First-principles data

Q: What does r2SCAN give for a magnesium-for-bismuth substitution in mullite-type Bi2Fe4O9 (1 in every 4 substituted) (remark: not the ground state)?
A: The energy of substitution is -1.53 eV.

Task: estimate the r2SCAN result for a Ti4Nb3Pt2(10-10) slab in P-3m1 (7.7 Å slab).
Answer: surface energy per unit area 2.52 J/m^2

Task: estimate the optB86b-vdW result for a B5P2AsSb2(010) slab in Imm2 (6.8 Å slab).
Answer: conduction band minimum below the vacuum level 4.87 eV

Q: What does LDA give for the neutral copper self-interstitial in BeCu2Cl4 in I-42m (35-atom supercell) (remark: doubtful: the moment doesn't fit the electron count, so bands are partly filled on this k-mesh)?
A: The net spin magnetisation per cell is 0.776 Bohr magnetons and the maximum spin magnetic moment on a single atom is 0.118 Bohr magnetons.